DFT results

Calculations on a bromine-for-sulfur substitution in a sheet of Mo2SSe2Te (doped with 25% bromine) with r2SCAN meta-GGA yield a net spin magnetic moment per cell of 1 Bohr magnetons and a largest single-site spin moment (m_max) of 0.584 Bohr magnetons.
Calculations on a bismuth-for-antimony substitution (8-fold site) in Zr5Sb4 (P6_3/mcm, hexagonal) (site fraction 1/16) with MACE-MPA-0 (machine-learned potential) yield a substitution energy of 0.96 eV.
Calculations on Ni2Co16P9 (Cm, monoclinic) (small pair separation) with DFT (PBEsol) yield a DOS near EF (about ±0.4 eV) of 0.921 states/eV per atom, a DOS spin polarization near EF of -43.86 %, a net spin magnetic moment per cell of 7.231 Bohr magnetons, a largest single-site spin moment (m_max) of 1.006 Bohr magnetons and an energy of the pair relative to the two isolated defects of -0.176 eV.
Calculations on a gallium-for-tin substitution in SnZr2 (P4/nmm, tetragonal) (site fraction 1/8) with DFT (PBEsol) yield a DOS near EF (about ±0.4 eV) of 0.806 states/eV per atom.
With DFT (PBEsol), we obtain for a 2D form of GaSF (remark: doubtful) an ionisation energy of 7.02 eV.
With DFT-LDA, we obtain for the (11-20) surface plane of Zn3HgS4 (P3m1, trigonal) (film thickness 3.9 Å) a calculated direct band gap of 2.395 eV.
Calculations on a neutral vacant silicon site (site 2 of 3) in Pt3TiCa2Si4 (P-4m2, tetragonal) (40-atom cell, chemical potentials of the pure elements) with r2SCAN meta-GGA yield a ΔEf of 1.29 eV.
Calculations on Sn2Ge5C (Pm) with r2SCAN meta-GGA yield a ⟨dNN⟩ for Ge of 2.278 Å.
With BEEF-vdW, we obtain for the (11-20) surface of Ti3AgS6 (R-3) (8.8 Å film) (remark: doubtful: it includes the strain energy of another functional's geometry) a specific surface energy of 0.47 J/m².
Calculations on the (100) surface of SrNi2Si (Pmmn) (6.0 Å film) with r²SCAN+rVV10 yield a calculated band gap Eg of 0.00 eV.
With r²SCAN+D3(BJ), we obtain for a neutral vacant arsenic site (site 2 of 3) in Ga7As3Sb4 (Cm, monoclinic) (42-atom cell, chemical potentials of the pure elements) (remark: doubtful: it includes the strain energy of another functional's geometry) a ΔEf of 3.11 eV.
With PET-MAD-S 1.6 (machine-learned potential), we obtain for a neutral vacant titanium site (14-fold site) in V7Ti6 (R-3m, rhombohedral) (supercell of 52 atoms, under vanadium-rich conditions) a ΔEf of 1.87 eV.
Calculations on a neutral tin antisite on the silicon site (site 4 of 4) in Sn3Si4 (C2/m, monoclinic) (supercell of 42 atoms, under silicon-rich conditions) with HSE06 hybrid DFT (remark: doubtful: it includes the strain energy of another functional's geometry) yield a ΔEf of -0.85 eV.
With r2SCAN meta-GGA, we obtain for a neutral vacant scandium site (next to 3 Rh, 1 Sc and 12 Zn) in Zn8RhSc3 (Cm, monoclinic) (36-atom cell, chemical potentials of the pure elements) a ΔEf of 3.34 eV.
Calculations on a platinum-for-copper substitution in orthorhombic copper metagermanate (site fraction 1/6) with r2SCAN meta-GGA (remark: not the ground state) yield a net spin magnetic moment per cell of 5 Bohr magnetons and a largest single-site spin moment (m_max) of 0.719 Bohr magnetons.
With SevenNet-0 (machine-learned potential), we obtain for HfZr5Sn2Ge (Amm2) a bulk modulus K of 103 GPa.
With r2SCAN meta-GGA, we obtain for a neutral native tellurium interstitial in ZnCd6Se3Te4 (P1, triclinic) (calculated in a cell of 28 atoms) a calculated largest spacing between adjacent energy levels near the Fermi level of 0.806 eV and a calculated E_gap (HOMO-LUMO) of 0.806 eV.
With HSE06 hybrid DFT, we obtain for a neutral vacant strontium site in Bi2Sn3PdSr3 (P31m, trigonal) (27-atom cell, chemical potentials of the pure elements) (remark: doubtful: it includes the strain energy of another functional's geometry) a ΔEf of 2.50 eV.
With r2SCAN meta-GGA, we obtain for the (100) surface of stannite Cu2HgSiTe4 (I-42m) (15.2 Å film) (remark: doubtful: it includes the strain energy of another functional's geometry) a specific surface energy of 0.49 J/m².
Calculations on the (11-20) surface plane of Al4NP3 (R3m, rhombohedral) (film thickness 3.7 Å) with optB88-vdW (remark: doubtful: it includes the strain energy of another functional's geometry) yield a specific surface energy of 0.65 J/m².
With MS-PBEl, we obtain for a neutral vacant palladium site in a sheet of PdSeO3 (palladium(II) selenite) (40-atom cell, chemical potentials of the pure elements) (remark: doubtful: it includes the strain energy of another functional's geometry) a ΔEf of 1.90 eV.
With GAM, we obtain for InPd14Mg (P4/mmm, tetragonal) a DOS near EF (about ±0.4 eV) of 1.188 states/eV per atom.
With rMS-RPBEl, we obtain for an aluminum-for-phosphorus substitution in Cu3PS4 (copper(I) tetrathiophosphate) (Pmn2_1, orthorhombic) (site fraction 1/4) (remark: doubtful: it includes the strain energy of another functional's geometry) a substitution energy of -1.68 eV.
Calculations on SnNb2Hf (P2_1/m, monoclinic) with SOGGA yield a DOS near EF (about ±0.2 eV) of 0.856 states/eV per atom.
With r2SCAN meta-GGA, we obtain for a neutral Pt vacancy (next to 5 Pt, 4 Sc and 3 Si) in Sc3Pt7Si4 (P-1) (28-atom cell) a mean outward relaxation of the nearest neighbours around the defect of -0.042 Å and a maximum change in position of a host atom of 0.243 Å.
Calculations on Rh substituting for Nb in 2H-NbS2 (P63/mmc) (1 in 8) with rVV10 yield a DOS near EF (about ±0.4 eV) of 0.461 states/eV per atom.
Calculations on Ge4Si11C (Pm, monoclinic) with optB86b-vdW yield a DOS near EF (about ±0.4 eV) of 0.074 states/eV per atom.
Calculations on the (110) surface of PtSbSe (Pmn21) (9.6 Å film) with DFT (PBEsol) yield a specific surface energy of 0.52 J/m².
With r²SCAN+D3(BJ), we obtain for Ca3InO (Pm-3m) a DOS near EF (about ±0.4 eV) of 0.513 states/eV per atom.
Calculations on the (10-10) surface plane of Sc2S3 (discandium trisulfide) (R-3c, rhombohedral) (film thickness 7.4 Å) with HISS yield an ionisation energy of 7.37 eV.
With DFT (PBEsol), we obtain for the (11-20) surface plane of CoLa2Ba (R-3m, rhombohedral) (film thickness 4.0 Å) a DOS near EF (about ±0.2 eV) of 1.381 states/eV per atom.
With vdW-DF2, we obtain for the (1 0 0) surface plane of RhTi7 (Immm, orthorhombic) (film thickness 6.1 Å) a DOS near EF (about ±0.2 eV) of 1.741 states/eV per atom.